DFT results

Within r2SCAN meta-GGA, Pd2AgH2 (I4/mmm) is found to have a logarithmic average phonon frequency ω_log in r2SCAN of 24.8 meV, a r2SCAN London penetration depth λL in the clean limit of 54 nm, a ξ_clean (r²SCAN) of 12 nm, a relative width of the superconducting gap distribution on the Fermi surface (r2SCAN functional) of 64 % and a r2SCAN-calculated λ × mean-squared phonon energy of 1800 meV².